{"formula": "ferroelectric LiNbO₃", "xc": "DFT-LDA", "unit cell dimension a [Å]": 5.070, "length of lattice vector c [Å]": 13.69, "ρ [g/cm^3]": 4.832, "mean nearest-neighbour (NN) spacing [Å]": 1.907, "separation of the closest pair of atoms [Å]": 1.883, "expt.": "a = 5.15, c = 13.864 Å (single crystal, congruent composition, Li/Nb = 0.944), density = 4.64 g/cm³ (298 K)"}
{"formula": "ZrTi3N4", "sg": "Pm-3m", "case": "Hf substituting for Zr, 1 in 4", "xc": "r2SCAN meta-GGA", "unit cell dimension a [Å]": 4.344, "doped-site bond distance d_avg, averaged over the 6 nearest neighbours [Å]": 2.151, "relative variation of the volume per atom [%]": -0.381}
{"formula": "ordered InSe₀.₇₅S₀.₂₅", "sg": "P3m1, no. 156", "case": "Ga_{In} center (site 2 of 4), 1 in 16", "xc": "PBE+D3(BJ)", "unit cell dimension a [Å]": 3.983, "length of lattice vector c [Å]": 16.43, "doped-site bond distance d_avg, averaged over the 4 nearest neighbours [Å]": 2.536, "relative variation of the volume per atom [%]": -1.083}
{"formula": "Si₂CO₆", "sg": "C2, no. 5", "xc": "DFT-LDA", "unit cell dimension a [Å]": 7.462, "b-axis lattice constant [Å]": 4.788, "length of lattice vector c [Å]": 5.031}
{"formula": "GeSb₂Te₄", "sg": "R3m, no. 160", "case": "Pb_{Sb} center (site 1 of 2), 1 in 8", "xc": "rev-vdW-DF2", "unit cell dimension a [Å]": 4.268, "length of lattice vector c [Å]": 41.55, "doped-site bond distance d_avg, averaged over the 6 nearest neighbours [Å]": 3.186, "relative variation of the volume per atom [%]": 0.171}
{"formula": "GaAlNP", "sg": "P3m1, no. 156", "xc": "DFT (PBEsol)", "unit cell dimension a [Å]": 3.498, "length of lattice vector c [Å]": 5.823}
{"formula": "Sb₂SeTe₂", "sg": "R3m, no. 160", "xc": "r²SCAN+D3(BJ)", "unit cell dimension a [Å]": 4.197, "length of lattice vector c [Å]": 30.06, "ρ [g/cm^3]": 6.275, "mean nearest-neighbour (NN) spacing [Å]": 2.949, "average interlayer spacing [Å]": 10.02}
{"formula": "spinel MgCr₂O₄", "case": "Mn_{Cr} center, 12.5% Mn", "xc": "r2SCAN meta-GGA", "remark": "not the ground state", "unit cell dimension a [Å]": 8.368, "doped-site bond distance d_avg, averaged over the 6 nearest neighbours [Å]": 2.027, "relative variation of the volume per atom [%]": 0.352}
{"formula": "HfSiO₄", "sg": "Pmma, no. 51", "xc": "DFT (PBE)", "unit cell dimension a [Å]": 5.577, "b-axis lattice constant [Å]": 5.929, "length of lattice vector c [Å]": 8.356, "ρ [g/cm^3]": 3.252, "mean nearest-neighbour (NN) spacing [Å]": 1.725, "mean interatomic distance between silicon and its 4 nearest neighbouring atoms [Å]": 1.635, "expt.": "HfSiO4 (phase not stated): density = 6.97 g/cm³"}
{"formula": "ordered Sn₀.₅Si₀.₅S₀.₅Se₁.₅", "case": "2D form", "xc": "DFT (PBEsol)", "unit cell dimension a [Å]": 3.591, "b-axis lattice constant [Å]": 6.253, "mean nearest-neighbour (NN) spacing [Å]": 2.447, "z_max − z_min of the atomic positions [Å]": 3.013, "mean interatomic distance between selenium and its 3 nearest neighbouring atoms [Å]": 2.574}
{"formula": "BiSbSTe₂", "sg": "R3m, no. 160", "case": "Cd_{Sb} center, 1 in 7", "xc": "r²SCAN+D3(BJ)", "unit cell dimension a [Å]": 4.188, "length of lattice vector c [Å]": 30.05, "doped-site bond distance d_avg, averaged over the 6 nearest neighbours [Å]": 2.908, "relative variation of the volume per atom [%]": -1.057}
{"formula": "NaFeO₂", "sg": "C2/m, no. 12", "case": "Ni_{Fe} center, 1 in 8", "xc": "DFT (PBEsol)", "unit cell dimension a [Å]": 5.386, "b-axis lattice constant [Å]": 2.896, "length of lattice vector c [Å]": 5.583, "doped-site bond distance d_avg, averaged over the 6 nearest neighbours [Å]": 2.067, "relative variation of the volume per atom [%]": -1.065}